Q: What does r2SCAN with spin-orbit coupling in second variation give for trigonal MnTe2 (P-3m1)?
A: The orbital moment of the most magnetic atom in r2SCAN is 0.053 μB.

Q: What does r2SCAN with spin-orbit coupling in second variation give for tetragonal MnCuPo2 (P4/nmm)?
A: The orbital moment of the most magnetic atom in r2SCAN is 0.107 μB.